Computed values

Within r2SCAN+rVV10, HfZrOs2 in Fm-3m is found to have a density ρ of 15.74 g/cm^3, an energy above the convex hull of competing phases of 3 meV per atom, a cohesive energy of the solid of 8.15 eV atom⁻¹ and a D(EF) of 0.14 per eV per atom.

Mg5Al7O16 in P2/m was studied in DFT (r2SCAN), where its density ρ equals 3.49 g/cm^3, its energy above the convex hull of competing phases equals 56 meV per atom, its cohesive energy of the solid equals 5.94 eV atom⁻¹ and its D(EF) equals 0.22 per eV per atom.

Experimentally, Al5C3N (P63mc) has a density of 3.039 g/cm³ (X-ray density, X-ray diffraction). Al5C3N in P63/mmc was studied in DFT (r2SCAN), where its density ρ equals 3.08 g/cm^3, its energy above the convex hull of competing phases equals 47 meV per atom and its cohesive energy of the solid equals 5.55 eV atom⁻¹.

cryolite-type potassium hexafluoroyttrate in P21/c was studied in DFT (r2SCAN), where its density ρ equals 2.88 g/cm^3, its energy above the convex hull of competing phases equals 22 meV per atom and its cohesive energy of the solid equals 4.77 eV atom⁻¹.

RbScS2 in R-3m was studied in DFT (r2SCAN), where its density ρ equals 3.32 g/cm^3, its energy above the convex hull of competing phases equals -44 meV per atom and its cohesive energy of the solid equals 4.67 eV atom⁻¹.

Within r2SCAN+U, GdNi(SO4)(OH)3 in Pnma is found to have a density ρ of 4.55 g/cm^3 and an energy above the convex hull of competing phases of -20 meV per atom.

PbMg12Zn11Se24 in Pm was studied in HSEsol, where its density ρ equals 4.37 g/cm^3 and its energy above the convex hull of competing phases equals 49 meV per atom.

Within DFT (r2SCAN), Sc3Ni4Ge4 in Immm is found to have a density ρ of 6.68 g/cm^3, an energy above the convex hull of competing phases of -22 meV per atom, a cohesive energy of the solid of 4.97 eV atom⁻¹ and a D(EF) of 0.46 per eV per atom.

cadmium pyroantimonate in Fd-3m was studied in DFT (r2SCAN), where its density ρ equals 7.06 g/cm^3, its energy above the convex hull of competing phases equals -56 meV per atom and its cohesive energy of the solid equals 4.01 eV atom⁻¹.

Experimentally, Ti3AlC2 (P63/mmc) has a density of 4.21 g/cm³. alpha-titanium aluminum carbide 312 (no spin) was studied in DFT (r2SCAN), where its density ρ equals 4.25 g/cm^3, its cohesive energy of the solid equals 6.36 eV atom⁻¹ and its D(EF) equals 0.279 per eV per atom.

Within DFT (r2SCAN), CaTh3N4 in P63/mmc (no spin) is found to have a density ρ of 9.60 g/cm^3, a cohesive energy of the solid of 6.52 eV atom⁻¹ and a D(EF) of 0.287 per eV per atom.

Within r2SCANh, Cr11Si24S in F222 is found to have a density ρ of 5.06 g/cm^3 and an energy above the convex hull of competing phases of 254 meV per atom.

Within DFT (r2SCAN), K3SiO3(NH2) in P-1 is found to have a density ρ of 2.47 g/cm^3, an energy above the convex hull of competing phases of -5 meV per atom and a cohesive energy of the solid of 4.22 eV atom⁻¹.

Sr17MgCu18P18 in P-3m1 was studied in hybrid DFT (HSE06), where its density ρ equals 4.79 g/cm^3 and its energy above the convex hull of competing phases equals 13 meV per atom.

Within DFT (r2SCAN), Cd2TiO4 in Pbam is found to have a density ρ of 6.70 g/cm^3, an energy above the convex hull of competing phases of 50 meV per atom and a cohesive energy of the solid of 4.73 eV atom⁻¹.

BaAgTe2 in P4/nmm was studied in DFT (r2SCAN), where its density ρ equals 6.49 g/cm^3, its energy above the convex hull of competing phases equals 44 meV per atom, its cohesive energy of the solid equals 3.44 eV atom⁻¹ and its D(EF) equals 0.12 per eV per atom.

Within DFT (r2SCAN), Cu4Hg8AuGa3S16 in I-4 is found to have a density ρ of 6.50 g/cm^3, an energy above the convex hull of competing phases of 51 meV per atom, a cohesive energy of the solid of 2.82 eV atom⁻¹ and a D(EF) of 0.25 per eV per atom.

Measurements on Ta2GaC (P63/mmc) find a density of 13.05 g/cm³ (theoretical density from lattice parameters). Ta2GaC MAX phase (no spin) was studied in DFT (r2SCAN), where its density ρ equals 13.00 g/cm^3, its cohesive energy of the solid equals 7.17 eV atom⁻¹ and its D(EF) equals 0.375 per eV per atom.

Within r2SCAN+rVV10, HgAs2 in P-3m1 is found to have a density ρ of 7.22 g/cm^3, an energy above the convex hull of competing phases of 38 meV per atom and a cohesive energy of the solid of 2.25 eV atom⁻¹.

Within DFT (r2SCAN), CaIn in I4/mmm is found to have a density ρ of 4.55 g/cm^3, an energy above the convex hull of competing phases of -45 meV per atom, a cohesive energy of the solid of 2.83 eV atom⁻¹ and a D(EF) of 0.39 per eV per atom.

AgInGeSe4 in I-4 was studied in r2SCAN+rVV10, where its density ρ equals 5.59 g/cm^3, its energy above the convex hull of competing phases equals -16 meV per atom and its cohesive energy of the solid equals 3.39 eV atom⁻¹.

Ba2ZnSb2 in Ibam was studied in DFT (r2SCAN), where its density ρ equals 5.35 g/cm^3, its energy above the convex hull of competing phases equals -64 meV per atom and its cohesive energy of the solid equals 3.20 eV atom⁻¹.

Within DFT (r2SCAN), CaCu3MnRu3O12 in R-3 is found to have a density ρ of 6.52 g/cm^3, an energy above the convex hull of competing phases of 19 meV per atom, a cohesive energy of the solid of 4.91 eV atom⁻¹ and a D(EF) of 0.28 per eV per atom.

Within r2SCAN0, Hf7Sn8TcF48 in Fm-3m is found to have a density ρ of 3.95 g/cm^3 and an energy above the convex hull of competing phases of 85 meV per atom.

AgZn2GaSe4 in I-42m was studied in DFT (r2SCAN), where its density ρ equals 5.45 g/cm^3, its energy above the convex hull of competing phases equals 9 meV per atom and its cohesive energy of the solid equals 3.03 eV atom⁻¹.

Within DFT (r2SCAN), PdPt6Sb in Fm-3m is found to have a density ρ of 18.33 g/cm^3, a cohesive energy of the solid of 5.21 eV atom⁻¹ and a D(EF) of 0.93 per eV per atom.

As measured, Zr2SnC (P63/mmc) has a density of 7.16 g/cm³ (211 MAX phase, theoretical density from lattice parameters). Within DFT (r2SCAN), zirconium tin carbide MAX phase is found to have a density ρ of 7.19 g/cm^3, an energy above the convex hull of competing phases of -17 meV per atom, a cohesive energy of the solid of 6.43 eV atom⁻¹ and a D(EF) of 0.39 per eV per atom.

Within r2SCAN+rVV10, Y5Ge2Sb2 in Cmce is found to have a density ρ of 5.86 g/cm^3, an energy above the convex hull of competing phases of 5 meV per atom, a cohesive energy of the solid of 5.10 eV atom⁻¹ and a D(EF) of 0.77 per eV per atom.

Within DFT (r2SCAN), Cu16Fe8Si7PSe32 in C2 is found to have a density ρ of 5.19 g/cm^3, an energy above the convex hull of competing phases of 54 meV per atom, a cohesive energy of the solid of 3.73 eV atom⁻¹ and a D(EF) of 0.00 per eV per atom.

Within DFT (r2SCAN), CaPtGa in Pnma is found to have a density ρ of 8.52 g/cm^3, an energy above the convex hull of competing phases of -25 meV per atom, a cohesive energy of the solid of 4.52 eV atom⁻¹ and a D(EF) of 0.55 per eV per atom.

Within DFT (r2SCAN), ScNi27Si26 in Pm-3m is found to have a density ρ of 6.53 g/cm^3, an energy above the convex hull of competing phases of 246 meV per atom, a cohesive energy of the solid of 4.91 eV atom⁻¹ and a D(EF) of 0.25 per eV per atom.

Measurements on Rb2Te (phase not stated) find a density of 3.62 g/cm³ (pycnometric). Within DFT (r2SCAN), alpha-rubidium telluride in Pnma is found to have a density ρ of 3.54 g/cm^3, an energy above the convex hull of competing phases of 8 meV per atom and a cohesive energy of the solid of 2.45 eV atom⁻¹.